With r2SCAN+rVV10, we obtain for a neutral S atom on Si's site in clean Si(001)-2×1 at an in-plane strain of −3.0% (A = 2.22 nm² per surface cell) (remark: this method missed its lab check; includes a rearrangement of the surface; may include the trapping of the dopant's carrier) an E_seg, 9th → 4th layer, under a dimer row (negative if favorable) of -1.57 eV.